AlClF2 adsorbed on Al-terminated RuAl(100); rev-vdW-DF2 (remark: this method missed its lab check); energy of adsorption (negative = exothermic) -2.78 eV; E_f (vs. Al(s), HCl(g), HF(g), H2(g)) -6.27 eV
fluorinated α-Al2O3(0001), with 10.2 F per nm², reaction Al(NH3)* + NH3(g) → Al(NH3)2* at a top Al atom (originally bonded to 3 F and 3 O), in a rebuilt form of the surface, 1.37 nm² cell; rev-vdW-DF2//r2SCAN+rVV10 (remark: not checked against measurements; a state may be metastable; the starting site has a lower form; the surface has many rebuilt forms, and lower ones may exist); reaction energy of ligand uptake -0.96 eV
gaseous B(SH)⁺, doublet, cation of: (sulfanyl)boron; ωB97X-D3(BJ); zero-point energy 0.263 eV
wurtzite AlN in P63mc, Hg on Al's site, net spin 1 μB at charge 0 and 0 μB at charge -1; DD-r2SCAN (remark: such values missed their lab check); E_em^vert (e⁻ capture, initial q = 0) 4.28 eV; vertical excitation energy from the defect level to the CBM, initial charge state -1 5.55 eV; vertical optical emission energy, defect to valence band, charge -1 before capture 1.10 eV; vertical photoionization energy for hole emission from charge state 0 2.37 eV
NH3 adsorbed on a-Si2N2O (1.7 NH2 nm⁻², 3.4 OH nm⁻², 3.4 NH nm⁻²), 0.85 intact molecules per nm²; r2SCAN+rVV10 (remark: one small patch, and a learned potential made the glass; the surface is metastable, as it has a lower form); surface deformation energy 0.35 eV; deformation energy of the adsorbate 0.00 eV; interaction energy of the deformed adsorbate and surface -1.09 eV; dispersion component of the adsorption energy from the nonlocal correlation functional -0.11 eV; change in zero-point energy upon adsorption 0.12 eV; top harmonic vibrational wavenumber of the adsorbate 3573 1/cm
polar orthorhombic (Pca21) ZrO2 with Y on 6.25% of the cation sites and Nb on 6.25% of the cation sites, stress-free, one quasi-random Zr28Y2Nb2O64 cell, uniform polarization reversal through the tetragonal structure; DFT-PBEsol (remark: not checked against measurements; probably an upper bound); ferroelectric switching energy barrier 31.1 meV per formula unit
Bi-doped antipolar orthorhombic Pbca HfO2 with 6.25% Bi on the cation sites and 1.56% charge-compensating O vacancies on the O sites, zero stress, one Hf30Bi2O63 special quasirandom structure (SQS); r2SCAN+rVV10 (remark: not checked against measurements); relative energy with respect to the ferroelectric Pca2_1 phase -12.7 meV per formula unit
P42/nmc-phase ZrO2 whose cation sites are 12.5% In and whose O sites are 3.12% vacant, the vacancies compensating the dopant, zero stress, one Zr28In4O62 special quasirandom structure (SQS); HSE06 on r2SCAN+rVV10 geometries (remark: the same calculation in r2SCAN+rVV10 missed its lab check); relative energy with respect to the ferroelectric Pca2_1 phase -1.6 meV per formula unit
uncovered (110) face of tungsten, C atom (in C4H10AlO; bonded to H, O and 2 C) of reacted AlMe2(OiPr) (split into C4H10AlO (on W) and CH3 (on W)), at a coverage of 0.88/nm²; r2SCAN on r2SCAN+rVV10 geometries (remark: other products may be lower); initial-state Bader charge of C (no core hole) 0.50 e; final-state Bader charge of C, including the core-hole charge -0.59 e; Bader electrons gained by the adsorbate upon core-hole creation (overestimates the charge transfer) 0.55
TiSi2 (titanium silicide) in Fddd, No. 70, vacancy-mediated migration of silver, at a Ti lattice site with a paired Ti vacancy, cell axes ordered a < b < c, rich limits bounded by the pure elements or by spontaneously forming vacancies, no competing compounds included; PBEsol on r2SCAN geometries (remark: the same calculation in r2SCAN missed its lab check; an upper bound; diffusion in real samples may be far faster); E_a for diffusion, equilibrium c_v, Ti-rich 7.95 eV; E_a for diffusion, equilibrium c_v, Si-rich 5.94 eV
intermetallic Au2InGa2 in P63/mmc, No. 194; DFT-PBEsol (remark: not checked against measurements); ρ₀λ product along a (constant mean free path approximation) 10.2 ×10⁻¹⁶ Ω m²; resistivity–mean free path product for transport along c, constant-λ approximation 17.8 ×10⁻¹⁶ Ω m²; orientation-averaged ρ₀λ figure of merit in the constant-mean-free-path approximation 11.9 ×10⁻¹⁶ Ω m²
amorphous SiO2 with 4.1×10¹⁴ OH/cm², RuO4 adsorbed on a full inhibitor layer of butylphosphonic acid (bound by BuPO3H2 + OH* → PC4H10O3* + H2O; 3.4 per nm²), surface cell area 1.45 nm², p = 10 Pa; transition-state theory on HSE06-D3(BJ)//r2SCAN+rVV10 (remark: not checked against measurements; one patch of a glass that a learned potential made; the slab has a lower form; with estimated vibrations); common logarithm of the fraction of sites occupied by the intact molecule at equilibrium at 250 °C, disregarding reactions -6.6
gas-phase reaction BH2(iBu) → BH2 + iBu; a collision-limit estimate on PBE0-D3(BJ) (remark: not checked against measurements); upper bound on log10(k∞/s⁻¹) at 200 °C -27.8; upper bound on log10(k∞/s⁻¹) at 300 °C -19.7; upper bound on log10(k∞/s⁻¹) at 400 °C -14.0
aqueous cleavage of the Si-O bond of SiF2-O in the ring SiF2O(SiH2O)3 (a cluster model of SiO2) by HF, 3 additional explicit water molecules, 1 M etchant, associative mechanism; r2SCAN-D4/SMD//B3LYP-D4 (remark: this method missed its lab check); ΔG‡(25 °C, largest rise from reactants or any earlier minimum) 39.8 kJ/mol; log10 of the Eyring rate constant per bond (s⁻¹) at 25 °C and 1 M etchant 5.8
gas-phase reaction PPh3 → PPh2 + Ph; ωB97M-V//PBE0-D3(BJ) (remark: not checked against measurements); bond-breaking enthalpy at 298 K 344.6 kJ/mol; ΔG_rxn at 298 K and 1 bar 284 kJ/mol; ΔG_rxn at 500 K and 1 bar 241 kJ/mol; ΔG_rxn at 700 K and 1 bar 197 kJ/mol
P42/nmc-phase HfO2 whose cation sites are 6.25% Fe and whose O sites are 1.56% vacant, the vacancies compensating the dopant, zero stress, one Hf30Fe2O63 special quasirandom structure (SQS); r2SCAN+rVV10 (remark: the tetragonal cell is distorted, and is tetragonal only on average); average AIM (Bader) charge of Fe 1.83 e; average AIM (Bader) charge of Hf 2.73 e; average AIM (Bader) charge of O -1.36 e
InGaZnO4 (indium gallium zinc oxide) in P2/m, No. 10, H_i–Li_Zn center, Ga and Zn ordered in rows, charge +1, spin 1/2, about C1 symmetry, nucleus: In with 6 O at 2.14 to 2.29 Å and 1 H at 2.41 Å, 4.75 Å from the atom with the most spin; r2SCAN on HSE06 geometries; indium-115 quadrupole coupling constant eQV_zz/h 189 MHz; Voronoi spin population of the atom 0.000 electrons
HfO2:Sm (Pca2₁, 18.8% cation-site substitution, 4.69% of O sites vacant for charge balance), zero stress, one Hf26Sm6O61 special quasirandom structure (SQS); DFT-PBEsol (remark: the polar phase is strongly distorted); tr(ε^S)/3 (static, relative) 25.8; ε_a at fixed strain (static, long axis) 22.5; clamped static relative permittivity along b 25.5; static dielectric constant along the polar c axis at fixed strain 29.4
layered Ruddlesden-Popper perovskite Sr2TiO4, (001) film coherently strained by -2% in plane, I4/mmm, undistorted RP cell frame with a ≤ b; DFT (LDA) (remark: not checked against measurements); lattice parameter a 3.758 Å; b 3.758 Å; cell parameter along the c axis 12.544 Å; volume per f.u. 88.56 Å3; ⟨B–X–B⟩ angle (B = octahedral cation, X = bridging anion) 180.0 °
gas-phase reaction BH2(NEtMe) → BH3 + MeN=CHMe; transition-state theory on r2SCAN-D4//PBE0-D3(BJ) (remark: not checked against measurements; the saddle lies below the separated products); log10 of the first-order rate coefficient at the high-pressure limit, in s⁻¹, at 200 °C -8.6; log10 of the first-order rate coefficient at the high-pressure limit, in s⁻¹, at 300 °C -4.8; log10 of the first-order rate coefficient at the high-pressure limit, in s⁻¹, at 400 °C -2.0
gas-phase dissociative electron attachment e⁻ + Al(iPr) → Al + iPr⁻; B2GP-PLYP-D3(BJ)//ωB97X-D3(BJ) (remark: not checked against measurements); thermodynamic energy threshold E_thr at 0 K 2.87 eV
C on S's site beside a vacancy of S in the same plane in free-standing monolayer 2H-WS2; rev-vdW-DF2 (remark: a lower bound, as the guest's own compounds aren't counted; not checked against measurements); charge-neutral formation energy, W-rich limit, C from graphite 4.15 eV; charge-neutral formation energy, S-rich limit, C from graphite 6.64 eV
bare m-HfO2(-111) with adsorbed BH3, 0.76 intact molecules per nm²; HSE06-D3//r2SCAN+rVV10 (remark: not checked against measurements; counts from the monomer, though the vapour can be largely dimers); adsorption energy, defined as E(adsorbate/surface) − E(surface) − E(free adsorbate) -2.48 eV
S on the Ni site at the (110) twin boundary in MnP-type NiSi, one segregated atom for every 0.68 nm² of boundary; DFT-r2SCAN (remark: not checked against measurements); ΔE_seg for the lowest-energy segregation site, bulk NiSi substitutional reference (negative = attractive) -0.59 eV